Calculated properties

r²SCAN on HSE06 geometries gives Al on Ga's site next to interstitial F in wurtzite GaN (P63mc) (charge 0, spin 1/2, about Cs symmetry, nucleus: Ga with 4 N at 1.96 to 1.97 Å, 2.56 Å from the atom with the most spin) (remark: this charge is never the stable one) a C_Q(⁶⁹Ga) of 4.15 MHz and a spin density integrated over the atom's Voronoi cell of -0.001 electrons.
PBEsol on HSE06 geometries predicts that antimony at the gallium position in β-gallium sesquioxide (charge +1, spin 1/2, on the Ga site with 6 O at a mean 2.00 Å, about Cs symmetry, nucleus: Ga with 4 O at 1.82 to 1.86 Å, 3.37 Å from the atom with the most spin, mean of 2 alike) (remark: this charge is never the stable one) has a C_Q(⁶⁹Ga) of 17.3 MHz and a spin density integrated over the atom's Voronoi cell of 0.007 electrons.